Task: estimate the HISS result for interstitial H near the Al2O3/GaN(0001) interface (Al2O3 on N-face GaN(000-1), interface 2, 0.8 Å deep in the GaN, 1 N neighbours for q = +1, 3 Al for q = -1) (remark: one site in one model; a metastable level in HSE06; the H stays a proton, with its electrons on the stack's own atoms; its depth differs with its charge; the same calculation in HSE06 missed its lab check).
Answer: transition level above valence band of GaN (0/-1) 1.75 eV

Q: What does HISS give for an Ga3≡N• dangling bond near the SiO2/polar GaN interfaces (1.1 Å from the SiO2/N-face GaN(000-1) interface (interface 2), on the GaN side) (remark: one site in one model; the same calculation in HSE06 failed its lab check on Si and SiC)?
A: The transition level above valence band of GaN (+1/0) is 0.00 eV and the transition level above valence band of GaN (0/-1) is 2.25 eV.